## orthorhombic Zn2BaO3 (space group Cmc2_1, #36)
the RPA on the rivals' mixture (on r²SCAN's orbitals) results
RPA energy with respect to decomposition products: 11 meV atom⁻¹

## TaSn2 (space group Fddd)
the RPA on the rivals' mixture (on r²SCAN's orbitals) results
RPA energy with respect to decomposition products: -89 meV atom⁻¹

## orthorhombic RhTaP (space group Pnma, #62)
the RPA on the rivals' mixture (on r²SCAN's orbitals) results
RPA energy with respect to decomposition products: 23 meV atom⁻¹

## rhombohedral Ag3Se4Cl (space group R3m, #160)
the RPA on the rivals' mixture (on r²SCAN's orbitals) results
RPA energy with respect to decomposition products: 34 meV atom⁻¹

## orthorhombic ZnLaCsTe3 (space group Cmcm, #63)
the RPA on the rivals' mixture (on r²SCAN's orbitals) results
RPA energy with respect to decomposition products: 7 meV atom⁻¹

## tetragonal TaLa4N5 (space group I4, #79)
the RPA on the rivals' mixture (on r²SCAN's orbitals) results
RPA energy with respect to decomposition products: 26 meV atom⁻¹

## hexagonal Zr2CAs (space group P6_3/mmc, #194)
the RPA on the rivals' mixture (on r²SCAN's orbitals) results
RPA energy with respect to decomposition products: 15 meV atom⁻¹

## hexagonal V3Ta2Si (space group P6_3/mmc, #194)
the RPA on the rivals' mixture (on r²SCAN's orbitals) results
RPA energy with respect to decomposition products: 47 meV atom⁻¹